Computed values

linear response in LDA run on Ti6Si2B [P-62m] finished: highest Stoner factor = 0.59